Mg2Ge2As3P (C2) was studied in r²SCAN, where its incompressibility equals 62 GPa. Within r²SCAN, ordered Ba0.25Sr0.75O (Cmmm, No. 65) is found to have an incompressibility of 88 GPa.